We ran r²SCAN on Ni2RhO6 (P42/mnm) (remark: the magnetic order is undecided) and found that its largest local moment is 0.62 μ_B, its magnetization is 0.38 T, its magnitude of the spin polarization at the Fermi level is 37 % and its lowest energy among non-FM spin configurations, referenced to FM is 2 meV per magnetic atom.

We ran r2SCAN+D4 on Sb8Te3 (R-3m) and found that its compression modulus is 33 GPa.

When a (0001)-oriented surface of Na2TaW5N8 (sodium tantalum tungsten nitride) (P6_3/mmc) is calculated with RPBE, the adsorption energy of atomic oxygen at the GGA-RPBE level is 1.31 eV.

We ran r²SCAN on PrOsSi (Pnma) and found that its volume is 19.2 Å³ per atom.

When Hg4BeSe5 (mercury beryllium selenide) (I-4) is calculated with r2SCAN+rVV10, the compression modulus is 58 GPa.

When Li2Sr2IF5 (P4/nmm) is calculated with r²SCAN, the volume is 16.5 Å³ per atom.

We ran r2SCAN+rVV10 on the (111) surface of Ag3TaTe4 (P-43m) (remark: may be polar) and found that its surface energy per unit area is 0.60 J/m2.

When Mn2Au2OS3 (P3m1) is calculated with r²SCAN, the G is 21 GPa and the Young modulus is 58 GPa.

When Tl3Sc5O12 (thallium scandium oxide) (P1) is calculated with r²SCAN, the enthalpy of formation is -2.67 eV/atom.

When tetragonal barium tungsten oxide is calculated with r2SCAN+rVV10, the volume is 16.5 Å³ per atom.

We ran r²SCAN on SrReO4 (strontium rhenium oxide) (I4_1/a) and found that its volume is 14.8 Å³ per atom.

We ran r²SCAN on ReCo2Ni2 intermetallic (C2/m) and found that its volume is 11.3 Å³ per atom.

We ran r2SCAN+rVV10 on In8As7NS32 (P-4) and found that its G is 12 GPa and its Young modulus is 32 GPa.

We ran r²SCAN on Cu3As (copper(I) arsenide) (I-43d) and found that its density is 8.05 g cm⁻³, its decomposition energy (negative if stable) is 7 meV per atom, its atomization energy per atom is 3.63 eV/atom and its density of states at the Fermi energy is 0.20 per eV per atom. When it is measured, the density is 8 g/cm³ (cubic).

We ran r²SCAN on CaGaAlSi (P3m1) and found that its volume is 21.7 Å³ per atom.

We ran GGA-PBEsol on Hf10Ta6C15 (hafnium tantalum carbide) (Im-3m) and found that its G is 195 GPa and its Young modulus is 473 GPa.

We ran r²SCAN on Rh4GeSbAs2 (001) (Pm) and found that its Ead (intact H2, r2SCAN) is -0.11 eV.

We ran r²SCAN on CsPa2P3 (cesium protactinium phosphide) (P-3m1) and found that its enthalpy of formation is -1.14 eV/atom.

We ran r²SCAN on the (11-21) surface of BaPt5 (P6/mmm) and found that its workfunction is 4.21 eV.

We ran r2SCAN+rVV10 on Sr7Sn10As12 (strontium tin arsenide) (P2/m) and found that its area-weighted mean surface energy from the Wulff construction is 0.48 J/m2, its percentage area of the main crystallographic form in the equilibrium habit is 35 %, its equilibrium morphology flatness is 1.5, its elongation of the Wulff shape is 1.07, its sphericity of the Wulff shape is 0.84 and its formation energy ΔEf for a 5 nm crystallite is -0.631 eV/atom.

We ran r²SCAN on PdAu7 intermetallic (I4/mmm) and found that its G is 25 GPa and its Young modulus is 71 GPa.

When AgVWO6 (silver vanadium tungsten oxide) (P-1) is calculated with DD-r2SCANH with spin-orbit coupling, the theoretical bandgap is 3.00 eV.

When the (110) surface of BiAsO4 (P21/c) is calculated with r²SCAN, the surface energy per unit area is 0.43 J/m2.

We ran r²SCAN on CsScS2 (P3121) and found that its density is 2.87 g cm⁻³, its decomposition energy (negative if stable) is 112 meV per atom and its atomization energy per atom is 4.51 eV/atom.

When Ba2Sr2ZrW3O6N6 (Amm2) is calculated with r2SCAN+rVV10, the density is 7.73 g cm⁻³, the decomposition energy (negative if stable) is 39 meV per atom and the atomization energy per atom is 6.39 eV/atom.

When the (11-23) surface of La7Al8ThO24 (R32) is calculated with r²SCAN, the surface energy per unit area is 1.57 J/m2.

We ran r²SCAN on CsCu2VTe4 (Ama2) and found that its magnetic moment per atom is 0.00 μ_B/atom.

We ran r²SCAN on Na2Y14RhO14I14Br5 (P-1) and found that its density is 4.84 g cm⁻³, its decomposition energy (negative if stable) is 77 meV per atom and its atomization energy per atom is 5.25 eV/atom.

We ran r2SCAN+rVV10 on the (105) surface of BaNi2Ge2 (I4/mmm) (no spin) and found that its surface energy per unit area is 0.99 J/m2.

When the (100) surface of ErCl2 (F-43m) is calculated with r2SCAN+D4, the workfunction is 2.45 eV.

We ran r²SCAN on Pt2B (Pnnm) and found that its decomposition energy (negative if stable) is -42 meV per atom, its atomization energy per atom is 6.14 eV/atom and its density of states at the Fermi energy is 0.20 per eV per atom.

We ran r²SCAN on Tl2Zr4N3 (R-3m) and found that its density is 9.28 g cm⁻³, its atomization energy per atom is 5.91 eV/atom and its density of states at the Fermi energy is 0.358 per eV per atom.